When a β-Nb2C(11-20) slab (space group P-31m) (10.8 Å film) is calculated with r2SCAN+SOC (remark: doubtful: it includes the strain energy of another functional's geometry), the surface energy per unit area is 3.36 J/m2. When ZrPdGe (space group P21/m) is calculated with DFT-PBEsol, the volume per atom is 16.7 A^3/atom. When a (100) slab of CaZnAl (about 9 Å thick (on the ordered crystal's own axes), with In for the outermost Al) is calculated with DFT-r2SCAN, the vacuum work function is 3.76 eV. We ran DFT-r2SCAN on substitutional Mn on the Cr site (MnCr) in HfCrN (space group P4/nmm) (1 in 8) (remark: doubtful: the cells may be in different spin or electronic states, so their differences needn't come from the stated change) and found that its lattice constant a is 3.135 Å, its cell parameter along the c axis is 7.463 Å and its lattice volume change on a per-atom basis is 3.415 %. We ran DFT-r2SCAN on substitutional Co on the Pd site (CoPd) in SrPdAs (space group P63/mmc) (1 in 8) (remark: doubtful) and found that its density of states within about 0.4 eV of the Fermi energy is 0.401 states/eV per atom. When Ca3MgMo4O16 (space group C2) is calculated with DFT (LDA) (remark: doubtful: it includes the strain energy of another functional's geometry), the formation energy referenced to the P2/c phases of MgMoO4 and CaMoO4 is 12.89 meV/atom. When ZnAl2SiAs4 (space group I-42m) is calculated with SevenNet-0+D3(BJ) (machine-learned potential), the volume per atom is 22.2 A^3/atom. We ran SG4 on substitutional In on the Ge site (InGe) in Ti5GeSb2 (space group C2/c) (1 in 4) (remark: doubtful: it includes the strain energy of another functional's geometry) and found that its substitutional energy is 1.87 eV. We ran DFT-HSE06 on a Rb2TeO2F4(110) slab (space group C2/m) (15.6 Å film) and found that its ionization potential is 6.91 eV. We ran vdW-DF3-opt1 on TiBi4 (space group P4/mcc) (remark: doubtful) and found that its density of states within about 0.2 eV of the Fermi energy is 0.735 states/eV per atom. We ran DFT-HSE06 on CaZnSbH (space group P3m1) and found that its theoretical largest E_g near the Fermi energy is 1.552 eV and its theoretical HOMO-LUMO gap is 1.552 eV. We ran DFT-HSE06 on ordered MgIn0.75Ga0.25 (space group P4/mmm) (remark: doubtful: it includes the strain energy of another functional's geometry) and found that its E_form is -0.12 eV per atom. When a neutral P vacancy (site 5 of 7) in In4Al3P7 (space group R3m) (42-atom cell, from the pure elements) is calculated with DFT-r2SCAN, the E_form is 2.64 eV. When substitutional Lu on the Sc site (LuSc) in Sc3O (space group R-3c) (1 in 24) is calculated with DFT-PBEsol, the density of states within about 0.4 eV of the Fermi energy is 1.095 states/eV per atom. When BaZn2Al2Ga3 (space group Cm) is calculated with DFT-HSE06, the density of states within about 0.4 eV of the Fermi energy is 0.220 states/eV per atom. When RuCo4Al4Si (space group Amm2) is calculated with DFT-PBEsol, the E_form is -0.65 eV per atom. We ran rev-vdW-DF2 on a neutral La vacancy defect (VLa) in La2Ir3PtSn4 (space group P-4m2) (30-atom cell) and found that its density of states within about 0.4 eV of the Fermi energy is 0.674 states/eV per atom. We ran HSEsol on a 2D sheet of VPtSe4 (remark: doubtful) and found that its ionization potential is 5.69 eV. When the (11-20) surface of PdNiIn3 (space group P-3m1) (6.7 Å film) is calculated with DFT-r2SCAN, the vacuum work function is 4.39 eV. We ran HISS on ordered CaAl1.5Ga2.5 (space group C222) and found that its density of states within about 0.4 eV of the Fermi energy is 0.217 states/eV per atom. We ran DFT-PBEsol on substitutional Pt on the Au site (PtAu) (site 1 of 3) in AuSnSb (space group R3) (1 in 12) and found that its substitutional energy is -0.75 eV. We ran DFT-PBEsol on the (11-20) surface of Y4ZnC2Bi (space group P-6m2) (9.1 Å film) and found that its density of states within about 0.2 eV of the Fermi energy is 0.421 states/eV per atom. We ran DFT-r2SCAN on Pt substituting for Pd in Hf4PdGa (space group P4/mcc) (1 in 4) and found that its lattice constant a is 6.641 Å, its cell parameter along the c axis is 5.334 Å, its average of the 10 shortest interatomic distances from the doping site is 2.801 Å and its lattice volume change on a per-atom basis is 0.161 %. When a neutral Cu vacancy defect (VCu) (site 3 of 3) in TiCu7Al5 (space group C2) (26-atom cell) is calculated with DFT (LDA), the density of states within about 0.4 eV of the Fermi energy is 0.413 states/eV per atom.